rock salt-type GaN:Ca,Ti (8.33% Ca, 8.33% Ti, relative to all cations), zero stress, one Ga40Ca4Ti4N48 special quasirandom structure (SQS)
functional: r2SCAN+rVV10
mean Bader charge on Ga atoms: 1.72 e
mean Bader charge on Ti atoms: 2.10 e
mean Bader charge on Ca atoms: 1.43 e
mean Bader charge on N atoms: -1.73 e

the reaction HCOOH* → HCO* + OH* on Ru(0001) precovered with 1.9 (EtCp) per nm², 1.59 nm² cell
functional: optB88-vdW//rev-vdW-DF2
remark: the same calculation in rev-vdW-DF2 missed its lab check on clean surfaces' barriers; any barrier to entering the layer is left out
apparent activation energy relative to the gas-phase reactant: -0.62 eV

LaPd (Cmcm), monocrystalline, zero surface specularity, mean over crystallographic orientations
functional: r2SCAN with spin–orbit coupling + a Boltzmann size-effect model
remark: not checked against measurements; its bulk resistivity comes from a calculation that missed its lab check
square-wire resistivity at 295 K and 5 nm linewidth: 50.6 μΩ cm
square-wire resistivity at 295 K and 10 nm linewidth: 36.9 μΩ cm
square-wire resistivity at 295 K and 20 nm linewidth: 30.2 μΩ cm
square-wire resistivity at 295 K and 50 nm linewidth: 26.5 μΩ cm

N occupying the oxygen site in a-InGaZnO4 cooled from the melt at 3 K/ps, O site, original bond lengths Ga–O 1.85 Å, Zn–O 1.97 and 2.14 Å, In–O 2.21 Å
functional: r2SCAN meta-GGA
remark: a learned potential made the glass; not checked against measurements, and a related check on crystals missed; one site in one model
reaction energy E_r for occupying the vacant O site from ½N2 (charge state going from 0 to -1, electron chemical potential at the CBM, negative if downhill): -0.11 eV
reaction energy E_r for occupying the vacant O site from ½N2 (charge state going from +2 to -1, electron chemical potential at the CBM, negative if downhill): -0.04 eV

dried amorphous SiO2 with 1.4 × 10¹⁴ free OH/cm² and strained, exposed surface Si, PCl3 adsorbed, in-plane cell area 1.45 nm²
functional: rev-vdW-DF2//r2SCAN+rVV10
remark: not checked against measurements; one patch of a glass that a learned potential made; the slab has a lower form
adsorption energy for molecular (undissociated) adsorption, negative if favourable: -0.53 eV

zinc-blende AlAs, point defect Zn_Al, defect charge of -1
functional: r2SCAN meta-GGA
Zn–As interatomic distance (4 closest As neighbours): 2.45 Å
force constant k of the Zn–As stretch (4 nearest As atoms): 4.3 eV/Å²

wurtzite ZnO, (V_Zn + V_O) complex, charge +2, spin 1, about Cs symmetry, nucleus: Zn with 4 O at 1.94 to 2.01 Å, 2.01 Å from the atom with the most spin, mean of 2 alike, the higher in isotropic coupling's size of 2 such
functional: r2SCAN on HSE06 geometries
remark: the isotropic part lacks core polarization
⁶⁷Zn Fermi contact parameter a: -10.4 MHz
Zn-67 anisotropic HFCC A_dip (A∥ = A_iso + 2A_dip): 1.38 MHz

Rh(C2H5)F(ads) → RhF(ads) + C2H5(ads) on mixed-terminated (Al/Rh) RhAl(110)
functional: harmonic transition-state theory on r2SCAN+rVV10//rev-vdW-DF2
remark: the same calculation in rev-vdW-DF2 missed its lab check on barriers; further bonds break past the saddle
log10 of the forward rate constant in s⁻¹ at 200 °C: 3.1
log10 of the forward rate constant in s⁻¹ at 300 °C: 4.8
log10 of the forward rate constant in s⁻¹ at 400 °C: 6.0
log10 of the reverse reaction rate per site in s⁻¹ at unit coverages and 300 °C: 11.0

HfO2 (Pca21), vacancy of O, on the O site with 4 Hf neighbours at a mean 2.18 Å, net spin 1 μB at charge +1 and 0 μB at charge 0, in a metastable form at charge +1
functional: DD-r2SCAN
remark: such barriers missed their lab check, and real ones can be far lower
classical activation energy for electron capture at charge +1, from the CC diagram: 0.65 eV
Marcus barrier for conduction-band electron capture by the +1 charge state: 0.53 eV

zinc- and molybdenum-codoped wurtzite AlN, with 37.5% and 12.5% of cation sites occupied, respectively, zero stress, one Al24Zn18Mo6N48 special quasirandom structure (SQS)
functional: HSE06 hybrid DFT
remark: the gap is narrow, which makes responses unsure; only r2SCAN+rVV10 found the lowest electronic state; an electronic state is unsure
v_L along c at constant D: 7.23 km/s

gas-phase dissociative ionization e⁻ + NMe3 → NMe2 + CH3⁺ + 2 e⁻, parent molecule: trimethylamine
functional: ωB97M-V//ωB97X-D3(BJ)
reaction threshold energy from thermochemistry at 0 K: 13.02 eV

interstitial N at the (112)[1-10] symmetric tilt grain boundary in C11b MoSi2, areal solute density 2.44 atoms/nm²
functional: r2SCAN meta-GGA
d_min(N-Si): 1.72 Å
Bader charge on the nitrogen solute: -2.34 e
segregation-induced normal expansion of the grain boundary, relative to the undecorated boundary: 0.11 Å

LuSi (Cmcm), off-stoichiometric, +0.2 at.% Si
functional: r2SCAN + dilute-defect thermodynamics
remark: this method missed its lab check on diffusion in compounds
E_a,eff(V_Lu, ∥b, 300 °C), formation + migration: 3.63 eV
Q_eff for Lu interstitial-mediated diffusion, ∥ b, 300 °C (E_f + E_m): 9.85 eV
Q_eff for Si interstitial-mediated diffusion, ∥ b, 300 °C (E_f + E_m): 3.46 eV

gas-phase reaction HfCpCl3 + Si(OSiH3)3 → HfCpCl2 + SiCl(OSiH3)3, second reactant: a molecular model of an E′ centre, which is a threefold Si with an unpaired electron; surface modeled: silica
functional: ωB97M-V//ωB97X-D3(BJ)
remark: not checked against measurements; strong spin-orbit coupling is left out
ΔH‡ (298 K, doublet path, vs. separated reactants): -1.3 kJ mol⁻¹

rutile TiO2/SnO2 (100) superlattice, layers 3 and 1 cation planes thick, unstressed P2 cell, in the ideal rutile frame
functional: PBEsol on r2SCAN+rVV10 geometries
remark: this method missed its lab check
a-axis high-frequency permittivity ε_∞: 6.22
ion-clamped dielectric constant along b: 6.39
electronic (ion-clamped) permittivity along c: 7.56

the aqueous cleavage of the Si-Si bond of Si(OH)3-SiH3 (a cluster model of silicon) by HF, 4 further explicit waters, etchant at 1 mol/L, associative path
functional: PBE0-D3(BJ)/SMD//B3LYP-D4
remark: this method missed its lab check
ΔG(separated reactants → product complex) at 25 °C: -95.1 kJ mol⁻¹

fcc Cu(100) roughened by a compact island of about half a monolayer of its own atoms, surface unit cell of area 102 Å²
functional: LAK + Boltzmann transport
remark: the same calculation in r2SCAN missed its lab check
degree of diffuse electron scattering, 1 - p (0 when purely specular): 0.491
resistivity size-effect coefficient per surface, Δρ × t, thick-film limit: 5.60 μΩ cm nm

SrRuO3/t-BaTiO3 (P4mm)/SrRuO3 (001) junction with RuO2-terminated electrodes at zero bias (short circuit), 13 cation planes thick, ending in BaO, cubic perovskite SrRuO3 strained to fit the film, abrupt single-domain model, planes counted from the interface that the polarization points away from
functional: r2SCAN+rVV10
remark: not checked against measurements
LDOS at E_F (cation plane 7): 2.6e-06 per eV per cation
LDOS at E_F (cation plane 8): 0.00015 per eV per cation
LDOS at E_F (cation plane 9): 2.1e-05 per eV per cation
LDOS at E_F (cation plane 10): 0.0028 per eV per cation
LDOS at E_F (cation plane 11): 0.00088 per eV per cation
LDOS at E_F (cation plane 12): 0.045 per eV per cation

gas-phase dissociation SbH2(tBu) → SbH(tBu) + H
functional: CCSD(T)//ωB97X-D3(BJ)
remark: not checked against measurements
BDE at 0 K: 2.80 eV

reaction [VO2Cl(OH)]⁻(aq) ⇌ [VO3Cl]²⁻(aq) + H⁺(aq)
functional: PBE0-D3(BJ)/SMD//B3LYP-D4 with 12 explicit outer waters
remark: the same calculation in ωB97M-V/SMD missed its lab check; the method's mean absolute error on like measurements is 2.2 log units
acidity constant pK_a at 25 °C: 6.3

orthorhombic Pca2_1 ZrO2:La (6.25% of cation sites) with compensating vacancies on 1.56% and additional uncompensated vacancies on 1.56% of the O sites, zero stress, one Zr30La2O62 special quasirandom structure (SQS)
functional: r2SCAN+rVV10
remark: not checked against measurements
unit-cell parameter a: 5.294 Å
cell length b: 5.080 Å
c-axis length: 5.123 Å

perovskite-phase SrTiO3 with Ba occupying 4 of the Sr sites in 8 formula units, one quasi-random cell, (001) film at +3% biaxial strain, space group Ama2
functional: r2SCAN+rVV10
remark: not checked against measurements; for one orientation of the dopants
mean bond distance around Sr: 2.778 Å
shortest nearest-neighbour bond length at Sr sites: 2.632 Å
effective coordination number (ECN) of strontium: 11.3
maximum atomic displacement of Sr relative to its ideal position: 0.21 Å
mean bond distance around Ba: 2.842 Å
shortest nearest-neighbour bond length at Ba sites: 2.714 Å

gas-phase dissociation InMe(NH2) → In(NH2) + CH3
functional: B2GP-PLYP-D3(BJ)//ωB97X-D3(BJ)
remark: not checked against measurements
BDE at 0 K: 0.69 eV

gaseous Zn(Me-amd)2⁺, doublet, cation of: bis(N,N'-dimethylacetamidinato)zinc
functional: ωB97X-D3(BJ)
Hirshfeld charge on Zn: 0.55 e
least positive Hirshfeld charge on one N,N'-dimethylacetamidinato ligand: -0.11 e
most positive Hirshfeld charge on one N,N'-dimethylacetamidinato ligand: 0.56 e
Hirshfeld N_α − N_β for the Zn atom: 0.01
lowest Hirshfeld spin population on one N,N'-dimethylacetamidinato ligand: 0.00
highest Hirshfeld spin population on one N,N'-dimethylacetamidinato ligand: 0.99

In-Ga-Zn oxide (amorphous, 3:1:2 metal atomic ratio), In atom (neighbours O at 2.11, 2.11, 2.14, 2.17 and 2.19 Å; H at 2.40 Å; nearest metal In at 3.16 Å; 2.4 Å from the defect) at interstitial H (charge 0; as H on metal; nearest metals In at 2.4 Å, Zn at 2.7 Å, Zn at 2.8 Å, Zn at 3.0 Å and In at 3.1 Å)
functional: LAK on r2SCAN geometries
remark: a learned potential made the glass; the structure isn't a minimum in HSE06; the isotropic part lacks core polarization; this form is never the stable one in HSE06
isotropic hyperfine interaction with the indium-115 nucleus: -190 MHz
principal ¹¹⁵In hyperfine coupling constant of least magnitude: -186 MHz
intermediate-magnitude principal value of the ¹¹⁵In hyperfine tensor: -190 MHz
¹¹⁵In hyperfine coupling tensor principal component (largest in magnitude): -194 MHz

Au_6 cluster on the clean MgO(100) surface, lowest-energy isomer identified, without surface reaction
functional: DFT (PBEsol)
remark: the same calculation in r2SCAN+rVV10 missed its lab check; a larger cell may hold a lower, longer shape
binding energy per atom relative to isolated adatoms (positive = bound): 1.42 eV
formation energy per atom with respect to bulk metal: 1.14 eV
E_bind per atom, free-atom reference (positive = stable): 2.59 eV
energy to split into supported clusters of 4 and 2 atoms: 1.52 eV
energy to split into supported clusters of 3 and 3 atoms: 2.83 eV

SiBr2CH3 adsorbate on NbSi2(10-12), Si-terminated
functional: rev-vdW-DF2
remark: some starts fell apart, so it may be short-lived
shortest Si–Nb bond length between adsorbate and surface: 2.59 Å
shortest Br–Nb bond length between adsorbate and surface: 3.00 Å
d(C–H) in the adsorbate: 1.10 Å
d(C–Si) in the adsorbate: 1.88 Å
longest silicon-bromine bond length in the adsorbate: 2.42 Å

adsorbate-free Pt(111) surface, ordered monolayer of the thiol C12H26S (R-SH → RS* + ½ H2, R = dodecyl), 4.28 molecules/nm², 2 per cell
functional: r2SCAN+rVV10 on rev-vdW-DF2 geometries
remark: this kind of calculation missed its lab check; such changes were mostly too negative
work function difference (coated minus uncoated): -2.18 eV

6R-CaSi2 (R-3m), structure optimized with r2SCAN
functional: HSE06 + Boltzmann transport with a constant relaxation time
remark: the same calculation in r2SCAN missed its lab check on Hall coefficients for a constant mean free path; so anisotropic that a polycrystal's value can lie far from the mean
ordinary low-field Hall coefficient R_H for B ∥ a at 295 K (negative for electrons): 14.6 ×10⁻¹⁰ m³/C
ordinary Hall coefficient R_0 in the low-field limit (T = 295 K, H ∥ c, negative for electrons): -10.5 ×10⁻¹⁰ m³/C
directional mean of the ordinary Hall coefficient for ω_cτ ≪ 1 at 295 K (R_H < 0 for electrons): 6.27 ×10⁻¹⁰ m³/C

gas-phase dissociative ionization e⁻ + Se(NEtMe)(OH) → Se(NEtMe)⁺ + OH + 2 e⁻
functional: ωB97M-V//ωB97X-D3(BJ)
remark: not checked against measurements
reaction threshold energy from thermochemistry at 0 K: 10.20 eV

the Al adatom on Al-terminated P21/m AuAl(001), ideal cut, lowest-energy termination, cell with β = 92°
functional: RPBE
remark: the same calculation in r2SCAN missed its lab check on pure metals' adatoms; its lowest form is Al on Au's site plus Au adatom; this ideal face wouldn't be stable in equilibrium
migration energy along [010]: 0.31 eV
TS energy along [010] relative to the unreconstructed defect: 0.22 eV
migration energy barrier transverse to [010]: 0.63 eV
saddle-point energy E_sp for jumps transverse to [010], measured from the unreconstructed defect: 0.54 eV

amorphous In2O3, In atom (bonded to 5 O; 3.88 Å from the defect) at an O vacancy holding one H (charge +1; as H on metal; the missing O was bonded to 3 In; nearest metals In at 2.2 Å, In at 2.2 Å, In at 2.3 Å, In at 3.8 Å and In at 3.8 Å)
functional: r2SCAN meta-GGA
remark: not checked against measurements; a learned potential made the glass; without the cell's charged background, about 0.2 eV higher per unit of positive charge; with the core hole its sign may differ
initial-state In 1s core-level binding energy shift relative to the In average in the defect-free film: -0.46 eV
initial-state contribution to the In 1s binding energy shift, referenced to the same atom with no defect present: 0.06 eV